Simulation summary

r2SCAN+SOC run on trigonal Pt2Ga2Al (11-20) surface (space group P-3m1), d_slab = 12.7 Å (remark: doubtful: it includes the strain energy of another functional's geometry) finished: specific surface energy = 1.3 J m⁻²
r2SCAN run on orthorhombic Sc2MnTeO8 (space group Cmmm), neutral Sc vacancy defect, supercell size: 24 atoms finished: average displacement of first-nearest-neighbor atoms away from the defect site = 0.095 Å, maximum host-atom displacement = 0.262 Å
PET-OMAD-S (machine-learned potential) run on monoclinic CaRhGe2 (space group C2/m), neutral Rh vacancy defect, 32-atom cell, chemical potentials of the pure elements finished: E_f = 2.0 eV
optPBE-vdW run on trigonal MgZn2SSe2 (11-20) surface (space group P3m1), d_slab = 4.0 Å finished: electron affinity (EA) = 3.6 eV